Computed values

## Co₃PtPd₂(100) (#12), 16.4 Å film
HSE12s results
magnetic moment: 1.33 μB/atom

## AgCuCdSiS₄ (#82), Sb substituting for Cd, 1 in 4
PBEsol results
remark: doubtful
substitution energy: 2.20 eV

## Co₇NiSiGe₃ (#6)
LDA results
density of states within about 0.4 eV of the Fermi level: 1.078 states/eV per atom
spin polarisation near the Fermi level: -7.47 %
largest spin moment on one atom: 0.251 μB

## HfAu₅(010) (#12), 7.9 Å film
LDA results
remark: doubtful
density of states within about 0.2 eV of the Fermi level: 0.473 states/eV per atom